Computed values

[DFT-LDA] Rb₂HgGeSe₄, (001)-oriented film, thickness: approx. 14 Å, indexing: ordered cell, substitution: Te for outermost Se (remark: doubtful: the cells may differ in a second way, such as a distortion that only some of them made, so their differences needn't come from the stated change): computed smallest direct gap = 0.816 eV
[r²SCAN+D3(BJ)-ATM] MgCd2ZnO4 (C2/m), In substituting for Cd, 1 in 8: substitution energy = 0.03 eV
[mBEEF] Mg4YPt5 (P4/mmm) (remark: doubtful: it includes the strain energy of another functional's geometry): formation energy = -0.98 eV per atom
[r2SCAN meta-GGA] Cd₅Se₄Te (I-4), (100) surface plane, 9.7 Å slab: ionization potential = 5.71 eV
[PET-OMAD-S (machine-learned potential)] YScAuAg (P4mm): shear modulus (Hill average) = 32.40 GPa, Young's modulus (Hill average) = 86.30 GPa, elastic constant C11 = 113.3 GPa, elastic constant C12 = 69.96 GPa, elastic constant C13 = 70.53 GPa, elastic constant C33 = 121.0 GPa
[HSE06 hybrid DFT] V₄N₂PAs (P-6m2), (11-20) surface plane, 6.0 Å slab (remark: doubtful: it includes the strain energy of another functional's geometry): surface energy = 1.62 J/m²
[DFT-LDA] Al₅PAsSb₃ (R3m), Ge(Al) (next to 3 P and 1 Sb), substituted fraction x = 1/20 (remark: doubtful: the moment doesn't fit the electron count, so bands are partly filled on this k-mesh): net spin moment of the cell = 0.554 μB, largest spin moment on one atom = 0.106 μB
[r²SCAN+D3(BJ)] Sr₂SCl₂ (C2/m): computed band gap = 4.25 eV